DFT results

According to r2SCAN, an oxygen divacancy (Vac_O–Vac_O) in alpha-quartz GeO2 (P3121) (remark: v_O–v_O(+4) may not be converged) has a binding energy E_b ((Vac_O–Vac_O)^{4+} formed from Vac_O^{2+} + Vac_O^{2+}, positive means attraction) of 0.03 eV. According to HSE06, Sc on Si's site next to interstitial O in 4H-SiC (P63mc) has a binding energy E_b (E_F at the VBM, positive means attraction) of 1.45 eV, a binding energy E_b (E_F at midgap, positive means attraction) of 0.88 eV, a binding energy E_b (E_F at the CBM, positive means attraction) of 0.10 eV and a binding energy E_b (neutral defects, positive means attraction) of 1.57 eV. At the HSE06 level, a zinc-for-gallium substitution paired with a gallium vacancy defect (Zn_Ga–Vac_Ga) in zinc-blende GaSb (remark: the host may rearrange around Zn_Ga–v_Ga(0)) shows a binding energy E_b (E_F at the VBM, positive means attraction) of 0.33 eV and a binding energy E_b (neutral defects, positive means attraction) of 0.33 eV. According to PBE0, an aluminum-for-silicon substitution paired with a nitrogen vacancy defect (Al_Si–Vac_N) in Si2N2O (Cmc21) (remark: Al_Si–v_N can rearrange into a lower defect; v_N(0) can rearrange into a lower defect; v_N can rearrange into a lower defect) has a binding energy E_b ((Al_Si–Vac_N)^{-} formed from Al_Si^{-} + Vac_N^{0}, positive means attraction) of 0.57 eV. At the HSE06 level, a nitrogen-for-oxygen substitution paired with an yttrium-for-lanthanum substitution (N_O–Y_La) in hexagonal La2O3 (remark: a level of Y_La(-1) may be missing) shows a binding energy E_b (E_F at the CBM, positive means attraction) of -0.19 eV. According to PBE0, Si on B's site next to a vacancy of B in BN (F-43m) (remark: v_B(-3) may not be converged) has a binding energy E_b ((Si_B–Vac_B)^{2-} formed from Si_B^{+} + Vac_B^{3-}, positive means attraction) of 2.63 eV. At the r2SCAN level, a gallium-for-aluminum substitution paired with a nitrogen-for-oxygen substitution (Ga_Al–N_O) in alpha-Al2O3 (remark: Ga_Al–N_O(+4) may not be converged; N_O(+4) may not be converged) shows a binding energy E_b ((Ga_Al–N_O)^{4+} formed from Ga_Al^{0} + N_O^{4+}, positive means attraction) of 0.22 eV. At the HSE06 level, a beryllium-for-gallium substitution paired with antisite gallium on the arsenic sublattice (Be_Ga–Ga_As) in zinc-blende GaAs shows a binding energy E_b (E_F at the VBM, positive means attraction) of 0.64 eV, a binding energy E_b (E_F at midgap, positive means attraction) of 0.18 eV, a binding energy E_b (E_F at the CBM, positive means attraction) of -0.96 eV and a binding energy E_b (neutral defects, positive means attraction) of 0.75 eV.